Simulation summary

According to r2SCAN ΔSCF on r2SCAN+rVV10 geometries, an N atom (in C8H25N4Zr; bonded to 2 C and Zr; one of 3 alike) of reacted Zr(NMe2)4 (turned into C8H25N4Zr (with H from the slab, on O)) on am-Al₂O₃ with a surface OH concentration of 7.2 per nm² (coverage 0.45 per nm²) (remark: its lab check passed, but had no case like this; one small patch, and a learned potential made the glass; the surface is metastable, as it has a lower form; other products may be lower) has an EB(N 1s) (adsorbate-free surface E_vac = 0, calibrated to one experimental line) of 402.28 eV. According to B3LYP-D4/C-PCM with 12 explicit outer waters, aqueous [Au(CH2N5)(OH)]⁻ (linear, singlet, ligand bound by 1 ring N; ligand, in any protonation state: 5-aminotetrazolate) has a dav(Au–N_ring) of 2.014 Å, a ⟨r(Au–OOH)⟩ of 2.027 Å, a number of H-bonds donated by the solute to the outer waters of 1 and a number of hydrogen bonds donated to the solute by outer-shell water molecules of 7. At the DFT (PBEsol) level, the band of the Si-H stretch of SiH bonded to three Si (one mode per cell) at the reacting site after the step GeH3CH3(g) → GeH2CH3* + H* (at the two atoms of one dimer (bare Si and bare Si)) on clean 2×1-reconstructed Si(001) surface (2.4 nm² cell) (remark: not checked against measurements; the product may have lower forms; rough, from few k-points) shows an infrared intensity per cell, sum of the two in-plane polarizations of 14 km/mol. At the RPBE on rescaled r2SCAN geometries level, He trapped at a vacancy of Si in CoSi (space group P213) (He next to 7 Co and 6 Si) (remark: not checked against measurements) shows a binding energy Eb between the vacancy and the He interstitial (zero-point vibrations omitted, positive if binding is favourable) of 3.71 eV and an Eb(He–vacancy) for interstitial He (positive = bound, incl. r²SCAN ZPE) of 3.72 eV.